Formula, Space group, System, Functional, Remark, Result
Sn2Cs2O5, C2/m, -, r2SCAN, doubtful, mh* (harmonic average over directions) 5.240 m0
SnCd2S3, C2/m, ordered C2/m structure, PBEsol, -, "Voigt–Reuss–Hill shear modulus 30.36 GPa; VRH-averaged elastic modulus E 80.16 GPa; frequency of the highest optical mode at Γ in the computed cell 246.8 cm-1; energy relative to the ordered Immm structure -9.515 meV/atom; Poisson's ratio (Voigt–Reuss–Hill average) 0.320; speed of sound (longitudinal, polycrystalline) 4.449 km/s"
VSCl, C2/m, -, rev-vdW-DF2, -, V/N 18.2 A^3/atom
BeCu2SiTe4, I-42m, -, SCAN0, -, V/N 24.6 A^3/atom
Pt3Pu, Pm-3m, -, LDA (VWN), -, mean Fermi velocity ⟨vF⟩ 0.965 10⁵ m/s
Pd15Pt, P-6m2, fixed PtAu15 cell, HSE06, -, density of states within about 0.4 eV of the Fermi energy 1.549 states/eV per atom
Al5NbTi6, Cmmm, -, HSE06, -, density of states within about 0.4 eV of the Fermi energy 0.534 states/eV per atom
Fe2Ba2AgN3, Cc, -, HSE06, -, E_form -0.47 eV per atom
Al2Ni4Ir2C, P4/mmm, -, SCAN+rVV10, -, density of states within about 0.2 eV of the Fermi energy 0.232 states/eV per atom
PtSnTi2S8, P3m1, biaxially strained by -1.6% in the (0001) plane, r²SCAN+rVV10, -, lattice strain Δd/d0 of the (0001) planes 1.342 %
Be5Hg3S7Se, P3m1, biaxially strained by +0.8% in the (10-10) plane, r2SCAN, -, V/N 18.8 A^3/atom
V6Pb2O, P-3m1, -, PBEsol, -, E_form -0.32 eV per atom